Computed values

Calculations on the (010) surface of Sb2TeS5 [Cmcm] with r2SCAN+D4 (remark: perhaps lowered by a distortion) yield a surface energy γ of 0.13 J m-2.
With DFT-r2SCAN, we obtain for the (011) face of Y<sub>7</sub>Al<sub>2</sub>Te<sub>2</sub> [Imm2, No. 44] a surface energy γ of 0.80 J m-2.